Calculated properties

* LiCd2AlO4 (I-42m): PBEsol Voigt–Reuss–Hill shear modulus 28.59 GPa, VRH Young's modulus 77.73 GPa, C11 109.7 GPa, C12 72.14 GPa, C13 87.98 GPa
* monoclinic Br2 Ca4 N1 P1 (No. 10): PBEsol Voigt–Reuss–Hill shear modulus 29.70 GPa, VRH Young's modulus 73.59 GPa, Voigt-Reuss-Hill Poisson ratio ν_VRH 0.239, polycrystalline longitudinal sound velocity 5.127 km/s, shear sound speed (polycrystalline) 3.003 km/s